Simulation summary

| Compound | Symmetry | System | Functional | Remark | Result |
|---|---|---|---|---|---|
| AgGa3As2Te2 | P-4m2, tetragonal | - | hybrid DFT (HSE06) | - | softest optical mode frequency at q = 0 (negative if unstable) 31.25 1/cm |
| SrCe3Hg4 | Im-3m, cubic | - | hybrid DFT (HSE06) | - | theoretical energy band gap 0.00 eV |
| CrCo2In | Fm-3m | - | RPA@PBEsol | doubtful: it includes the strain energy of another functional's geometry | formation energy per atom 0.18 eV atom⁻¹ |
| TaNi6Cd | P4/mmm, tetragonal | in the TaNi6In lattice | HISS | - | theoretical energy band gap 0.00 eV |
| CoNiGe2Si2 | R-3m, rhombohedral | - | vdW-DF-C09 | - | average DOS within approximately ±0.2 eV of the Fermi level 0.209 states/eV per atom |
| MnCoNi4 | Pmmm | - | r2SCAN+rVV10 | - | average DOS within approximately ±0.4 eV of the Fermi level 0.860 states/eV per atom; spin polarization P close to the Fermi level -60.81 %; maximum site-projected spin moment 3.609 Bohr magnetons |
| Na5CuSbAs | R3m, rhombohedral | - | optPBE-vdW | - | average volume per atom 25.1 Å^3/atom |
| TaNiGa | F-43m, cubic | +1% (001) biaxial strain | DFT (r2SCAN) | without LO-TO splitting | top zone-centre optical mode 269 1/cm |
| CSi11 | P3m1, trigonal | - | DFT (r2SCAN) | - | average DOS within approximately ±0.4 eV of the Fermi level 0.060 states/eV per atom |
| PbCd5Te2S4 | P1, triclinic | - | DFT (r2SCAN) | - | speed of sound (longitudinal, polycrystalline) 3.163 km s⁻¹; polycrystalline shear wave velocity 1.364 km s⁻¹; θD from the mean sound velocity 148.3 K |
| BSi2As | I-42d, tetragonal | - | vdW-DF3-opt2 | without LO-TO splitting | top zone-centre optical mode 730 1/cm |
| Hf4PbGeAs6 | I-42m, tetragonal | - | hybrid DFT (HSE06) | - | average volume per atom 19.6 Å^3/atom |